Simulation summary

crystal; space group; functional; ΔE_f [eV/atom]
CaFe5(O2)(PO4)5; P-1; r2SCAN+U; -2.2